* HfZrNb2N4 in #187, neutral hafnium-on-zirconium antisite, 32-site supercell: HSE06 density of states N(E) averaged over approximately EF ± 0.4 eV 0.299 states/eV per atom